First-principles data

crystal  symmetry  method  result
Li3PaU2Se6  C2/m  r2SCAN meta-GGA  ⟨V$_{Bader}$⟩(Li) 4.1 Å³; ⟨V$_{Bader}$⟩(Pa) 22.1 Å³; ⟨V$_{Bader}$⟩(U) 22.4 Å³; ⟨V$_{Bader}$⟩(Se) 34.6 Å³
cubic HfTe$_{3}$O$_{8}$  #206  r2SCAN meta-GGA  ⟨V$_{Bader}$⟩(Hf) 9.8 Å³; ⟨V$_{Bader}$⟩(Te) 18.2 Å³; ⟨V$_{Bader}$⟩(O) 14.8 Å³
Co8N  Fm-3m  r2SCAN meta-GGA  ⟨V$_{Bader}$⟩(Co) 10.6 Å³; ⟨V$_{Bader}$⟩(N) 7.6 Å³
tetragonal CaZn$_{2}$Al$_{2}$  #129  r2SCAN meta-GGA  ⟨V$_{Bader}$⟩(Ca) 14.5 Å³; ⟨V$_{Bader}$⟩(Zn) 25.0 Å³; ⟨V$_{Bader}$⟩(Al) 15.8 Å³
orthorhombic Ba$_{2}$MnZrS$_{5}$  #36  r²SCAN+rVV10  ⟨V$_{Bader}$⟩(Ba) 25.6 Å³; ⟨V$_{Bader}$⟩(Mn) 13.5 Å³; ⟨V$_{Bader}$⟩(Zr) 12.9 Å³; ⟨V$_{Bader}$⟩(S) 29.5 Å³
tetragonal La$_{4}$Zn$_{3}$Bi$_{8}$  #121  r²SCAN+rVV10  ⟨V$_{Bader}$⟩(La) 24.2 Å³; ⟨V$_{Bader}$⟩(Zn) 18.0 Å³; ⟨V$_{Bader}$⟩(Bi) 35.7 Å³
tetragonal YCoSi  #129  r2SCAN meta-GGA  ⟨V$_{Bader}$⟩(Y) 16.6 Å³; ⟨V$_{Bader}$⟩(Co) 13.9 Å³; ⟨V$_{Bader}$⟩(Si) 22.2 Å³
tetragonal CaRu$_{2}$Zn$_{2}$B  #123  r2SCAN meta-GGA  ⟨V$_{Bader}$⟩(Ca) 13.6 Å³; ⟨V$_{Bader}$⟩(Ru) 18.7 Å³; ⟨V$_{Bader}$⟩(Zn) 17.0 Å³; ⟨V$_{Bader}$⟩(B) 9.8 Å³
tetragonal Ir$_{2}$FeGa  #123  r2SCAN meta-GGA  ⟨V$_{Bader}$⟩(Ir) 17.9 Å³; ⟨V$_{Bader}$⟩(Fe) 9.3 Å³; ⟨V$_{Bader}$⟩(Ga) 9.7 Å³
RhSbSe3  Pnma  r2SCAN meta-GGA  ⟨V$_{Bader}$⟩(Rh) 15.9 Å³; ⟨V$_{Bader}$⟩(Sb) 24.2 Å³; ⟨V$_{Bader}$⟩(Se) 25.2 Å³
Tl2Pd3(P2O7)2  Imma  r2SCAN meta-GGA  ⟨V$_{Bader}$⟩(Tl) 30.7 Å³; ⟨V$_{Bader}$⟩(Pd) 18.9 Å³; ⟨V$_{Bader}$⟩(P) 2.9 Å³; ⟨V$_{Bader}$⟩(O) 15.8 Å³
orthorhombic Ti$_{5}$NbIn$_{6}$  #71  r2SCAN meta-GGA  ⟨V$_{Bader}$⟩(Ti) 13.8 Å³; ⟨V$_{Bader}$⟩(Nb) 19.8 Å³; ⟨V$_{Bader}$⟩(In) 23.6 Å³